Computed values

CF3C(O)2CHC(CF3)O on the (111) surface of iridium was studied in rev-vdW-DF2, where its shortest adsorbate-to-substrate O–Ir bond distance equals 1.99 Å, its shortest adsorbate-to-substrate C–Ir bond distance equals 2.14 Å, its r_max(O–C), adsorbate-internal bonds equals 1.38 Å, its longest C–C bond in the adsorbed species equals 1.60 Å and its r_max(C–F), adsorbate-internal bonds equals 1.36 Å.